- rhombohedral intermetallic Sc4NiPt2Au [R-3m]: DFT-r2SCAN V/N 18 Å³ per atom